Calculated properties

Rb2Mg2BiSb (P4mm); r²SCAN+rVV10; valence-band separation Ev1 − Ev2: 0.00 eV
Au₅Ga₂Sb₂ (P1̄); r2SCAN meta-GGA; DOS at EF with SOC: 0.35 per eV per atom
Y2TiFeSi2 (P-4m2); r2SCAN meta-GGA; K0: 92 GPa
Rb₂PmUTe₄ (P2/m); HSE06 hybrid DFT (remark: 4f levels left out); calculated energy gap: 1.06 eV
A-site-ordered perovskite SmCu₃Mn₄O₁₂; r²SCAN+U; V/N: 9.7 Å³ per atom
PtIn₆Bi₂ (P6̄2m); r²SCAN+rVV10; interband part of Im ε(ω) at a photon energy of 3 eV: 12; interband part of Im ε(ω) at a photon energy of 5 eV: 4.0
CaMo₂B₆ (Immm); r2SCAN meta-GGA; mean Bader charge on calcium atoms: 1.37 e; mean Bader charge on molybdenum atoms: 0.91 e; mean Bader charge on boron atoms: -0.53 e
Li₂Mg₆Pd (P3̄m1); r2SCAN meta-GGA; Li-site Vzz: 0.00 ×10²¹ V/m²; Pd-site Vzz: -0.23 ×10²¹ V/m²; asymmetry parameter of the electric field gradient at Pd: 0.00; magnitude of the Pd quadrupole coupling constant: 3.66 MHz; maximum palladium nuclear quadrupole resonance (NQR) frequency: 1.10 MHz
rubidium telluride (Rb₂Te) (P6₃/mmc); r²SCAN+rVV10; valence-band separation Ev1 − Ev2: 0.46 eV
Tl₂AgVCl₆ (C2/m); r²SCAN+U+rVV10; average vanadium spin moment with its induced spin polarisation included: 2 μB
Pd₁₄AgSn (P4/mmm), 119Sn nuclear gamma resonance (NGR) spectrum; r2SCAN meta-GGA; Sn IS vs. CaSnO₃ or SnO₂: 1.44 mm/s; tin quadrupole splitting Δ: 0.11 mm/s; Sn-site Vzz: -1.34 ×10²¹ V/m²; asymmetry parameter of the electric field gradient at Sn: 0.00
PdPtAuAl (P4mm); r2SCAN meta-GGA; Pd-site Vzz: 2.63 ×10²¹ V/m²; asymmetry parameter of the electric field gradient at Pd: 0.00; magnitude of the Pd quadrupole coupling constant: 42.0 MHz; maximum palladium nuclear quadrupole resonance (NQR) frequency: 12.6 MHz; Al-site Vzz: -0.66 ×10²¹ V/m²; asymmetry parameter of the electric field gradient at Al: 0.00
Ti₃PtAl₂C (Fd3̄m); r2SCAN meta-GGA; mean Bader charge on titanium atoms: 1.40 e; mean Bader charge on platinum atoms: -4.12 e; mean Bader charge on aluminum atoms: 1.06 e; mean Bader charge on carbon atoms: -2.18 e
GaHf₄S₈ (R3̄m); r2SCAN meta-GGA; mean Bader charge on gallium atoms: 0.76 e; mean Bader charge on hafnium atoms: 2.17 e; mean Bader charge on sulfur atoms: -1.18 e
V9Se8 (P1); r2SCAN meta-GGA; K0: 58 GPa
CaFe₃Si₂ (P6₃/mmc); r2SCAN meta-GGA; interband part of Im ε(ω) at a photon energy of 3 eV: 9.8; interband part of Im ε(ω) at a photon energy of 5 eV: 5.7
Ca₂Pt₃AuSi₄ (P4̄m2); r2SCAN meta-GGA; DOS at EF with SOC: 0.36 per eV per atom
Rb₃Zn₂F₉ (R3̄c); r2SCAN meta-GGA; occupation n_4p per Rb atom: 6.0; barycentre of the filled part of the Rb 4p band referenced to the Fermi energy: -6.97 eV; occupation n_3d per Zn atom: 9.7; barycentre of the filled part of the Zn 3d band referenced to the Fermi energy: -4.65 eV; occupation n_2p per F atom: 5.7; barycentre of the filled part of the F 2p band referenced to the Fermi energy: -1.76 eV
Ti₂CoSi₂ (P4/mbm); r2SCAN meta-GGA; K0: 177 GPa
Sr₂Pd₃Ag₄ (Fmmm); r2SCAN meta-GGA; E_f: -0.38 eV atom⁻¹
SrYGa₃ (Cmcm); r2SCAN meta-GGA; Re(ε) at 633 nm: 0.90; imaginary permittivity ε″ at 633 nm: 19
SrZnOTe (Pnma); r2SCAN meta-GGA; occupation n_3d per Zn atom: 9.9; DOS-weighted average of E − E_VBM over occupied Zn 3d states: -6.14 eV; occupation n_2p per O atom: 5.4; DOS-weighted average of E − E_VBM over occupied O 2p states: -2.75 eV; occupation n_5s per Te atom: 1.9; DOS-weighted average of E − E_VBM over occupied Te 5s states: -10.33 eV
Sc₆CrBi₂ (P6̄2m); r2SCAN meta-GGA; N(EF): 0.22 per eV per atom
Ca₄Ag₃Bi₈ (P4̄m2); r²SCAN+rVV10; Drude plasma frequency: 4.32 eV; vF,rms: 6.12 ×10⁵ m/s; product of resistivity and mean free path: 18.0 ×10⁻¹⁶ Ω m²; minimum plasma frequency: 2.69 eV; maximum Drude plasma frequency: 4.94 eV; ρλ along the most favorable axis: 14.5 ×10⁻¹⁶ Ω m²